Formula & Space group & System & experiment & Theory & Remark & Result \\
\hline
SnSi5C6 & No. 6 & - & - & DFT-PBEsol & - & average distance d_avg from C to the 4 nearest atoms 1.939 Å \\
Pd2Zn & No. 62 & (010) facet, 4.2 Å film & - & DFT-PBE & - & E_vac − E_F 4.72 eV \\
Al3GaO6 & Cm & - & - & PBE+D3(BJ) & doubtful: it includes the strain energy of another functional's geometry & ΔH_mix relative to Ga2O3 (C2/m) and Al2O3 (C2/m) 16.73 meV/atom \\
TaWMo & No. 107 & (110) facet, 9.0 Å film & - & DFT-PBEsol & - & average DOS within approximately ±0.2 eV of the Fermi level 0.763 states/eV per atom \\
NaCrSSe & No. 160 & - & - & DFT-PBE & - & highest spin magnetic moment among all atomic sites 2.811 μ_B \\
ZrSnS4 & No. 10 & 2D sheet, 4 layers & - & DFT (LDA) & - & E_vac − E_F 6.62 eV \\
ordered MoSe0.5Te1.5 & No. 156 & neutral Se on the Te site (site 1 of 3), 24-atom cell, from the pure elements & - & r2SCAN+rVV10 & - & E_form -0.65 eV \\
H-phase Ti2AlN & - & neutral H interstitial defect, 32-atom cell & - & DFT-PBEsol & - & average DOS within approximately ±0.4 eV of the Fermi level 0.438 states/eV per atom \\
ordered Ba0.5Ca0.5F2 & No. 166 & (11-20) facet, 6.3 Å film & - & DFT-PBE & - & surface energy 0.39 J/m² \\
CaLaCd2 & - & (110) film, about 11 Å thick, with Sc for the outermost Ca & - & DFT-PBEsol & - & average nearest-neighbor distance 3.128 Å; vertical height h between the lowest and highest atoms 8.065 Å; distance from a substituted site to the nearest host atom in the film 2.970 Å \\
CdSnO3 & No. 62 & (001) facet, 5.6 Å film & - & r2SCAN+D3(BJ) & doubtful: it includes the strain energy of another functional's geometry & surface energy 1.51 J/m² \\
YNbO4 & No. 13 & (001) facet, 13.1 Å film & - & DFT-PBE & - & EA 3.65 eV \\
ScGa2AlO6 & R3 & - & - & DFT-PBE & - & ΔH_mix relative to Sc3AlO6 (R3) and Ga3AlO6 (R3) 12.58 meV/atom; m_h* (harmonic average over directions) 2.173 m_0 \\
r-BN & No. 160 & 2D sheet, 2 layers & - & rev-vdW-DF2 & doubtful & valence band maximum below the vacuum level 5.91 eV \\
FeCo2Ni & I-4m2 & (100) surface, 7.0 Å film & - & WC & - & average DOS within approximately ±0.2 eV of the Fermi level 1.093 states/eV per atom; spin polarization near the Fermi level -69.78 %; highest spin magnetic moment among all atomic sites 2.981 μ_B \\
AgSb3 & No. 221 & - & - & DFT-PBE & doubtful: the cell and its end members may not have kept one structure & ΔE_mix vs. Fm-3m Ag and Fm-3m Sb 46.87 meV/atom \\
Zn3PbSn2As5P & I212121 & - & - & DFT-PBE & - & D_calc 5.523 g/cm³; average nearest-neighbor distance 2.507 Å; a 5.967 Å; unit-cell parameter b 5.968 Å; c-axis lattice parameter 35.33 Å; average distance d_avg from P to the 4 nearest atoms 2.497 Å \\
W2MoSi6 & No. 69 & (100) facet, 6.8 Å film & - & DFT-PBEsol & - & average DOS within approximately ±0.2 eV of the Fermi level 0.689 states/eV per atom \\
Nb2C & No. 62 & (100) facet, 21.7 Å film & - & optB88-vdW & - & average DOS within approximately ±0.2 eV of the Fermi level 0.547 states/eV per atom \\
ordered Zr0.5Ti0.5O2 & No. 119 & (100) facet, 3.9 Å film & - & DFT-PBEsol & - & valence band maximum below the vacuum level 7.23 eV \\
PtPdSi2 & No. 26 & (010) facet, 6.1 Å film & - & DFT-PBEsol & - & E_vac − E_F 4.82 eV \\
4H-ZnSe & P63mc & (10-10) surface, 3.4 Å film & ZnSe (F-43m): electron affinity = 4.09 eV (approximate value) & DFT-PBEsol & - & EA 3.65 eV \\
Fe4Co & No. 139 & - & - & DFT (LDA) & - & average DOS within approximately ±0.2 eV of the Fermi level 0.975 states/eV per atom; spin polarization near the Fermi level 11.12 %; highest spin magnetic moment among all atomic sites 2.442 μ_B \\
GaAs & - & film, in (10-10) orientation,, about 10 Å thick, with P for the outermost As & - & HSE06@PBE & - & calculated lowest direct band-gap energy E_dir 1.946 eV \\